Calculated properties

* La5Ag (P4/mmm), +3% biaxial strain in the (110) plane: HSE12s computed VBM–CBM gap 0.00 eV
* GaAl5PAs5 (P3m1): HSE computed VBM–CBM gap 2.07 eV